Calculated properties

vdW-DF-cx run on monoclinic In₃GaP₃As in Pm, no. 6 finished: energy of mixing from In4P3As and Ga4P3As in the Amm2 structure = 20.38 meV/atom